Computed values

| crystal | space group | system | theory | remark | result |
|---|---|---|---|---|---|
| NbW2CN2 | C2 | (100) surface, 12.1 Å film | GGA-PBE | - | density of states within about 0.2 eV of the Fermi energy 0.346 states/eV per atom |
| SnTiSe4 | P2/m | - | r2SCAN+rVV10 | - | density of states within about 0.2 eV of the Fermi energy 0.239 states/eV per atom |
| D022 VPd3 | I4/mmm | - | GGA-PBEsol | - | density of states within about 0.2 eV of the Fermi energy 0.834 states/eV per atom; average band velocity magnitude at E_F 2.902 10⁵ m/s; spin polarization ratio near the Fermi energy 23.06 %; maximum local spin moment 0.378 Bohr magnetons |
| L12 Pd3Au | - | (111) surface plane, d_slab = 11.3 Å | GGA-PBE | doubtful | density of states within about 0.2 eV of the Fermi energy 1.446 states/eV per atom |
| Ge3C | P-6m2 | - | LDA | - | density of states within about 0.2 eV of the Fermi energy 0.244 states/eV per atom |
| ordered Hf0.5Zr0.5SeTe | P2/m | 2D slab, 1 layer thick | PBE+D3(BJ) | - | density of states within about 0.2 eV of the Fermi energy 0.191 states/eV per atom |
| Sn4Cu | Ccce | - | GGA-PBEsol | - | density of states within about 0.2 eV of the Fermi energy 0.456 states/eV per atom |
| PtTe2 | P-3m1 | (11-20) surface, 10.1 Å film | GGA-PBEsol | - | density of states within about 0.2 eV of the Fermi energy 0.469 states/eV per atom |
| InAlPSb | P3m1 | - | PBE+D3 | doubtful | density of states within about 0.2 eV of the Fermi energy 0.076 states/eV per atom |
| TaWMo2 | Fm-3m | (110) surface, 9.0 Å film | GGA-PBE | doubtful | density of states within about 0.2 eV of the Fermi energy 0.693 states/eV per atom |
| TaNbAsP | Imm2 | - | GGA-PBE | - | density of states within about 0.2 eV of the Fermi energy 0.172 states/eV per atom |
| Sn3CGe2 | P3m1 | - | r²SCAN | doubtful | density of states within about 0.2 eV of the Fermi energy 0.098 states/eV per atom |
| TaVC2 | P4/mmm | (110) surface, 4.4 Å film | GGA-PBE | - | density of states within about 0.2 eV of the Fermi energy 0.493 states/eV per atom |
| Al3CuLa | I4mm | (100) surface plane, d_slab = 6.4 Å | r²SCAN | - | density of states within about 0.2 eV of the Fermi energy 0.587 states/eV per atom |
| gamma-CuTi | - | (100) surface plane, d_slab = 9.4 Å | GGA-PBEsol | - | density of states within about 0.2 eV of the Fermi energy 0.869 states/eV per atom |
| AuMg3 | P63/mmc | (0001) surface plane, d_slab = 8.5 Å | GGA-PBEsol | - | density of states within about 0.2 eV of the Fermi energy 0.392 states/eV per atom |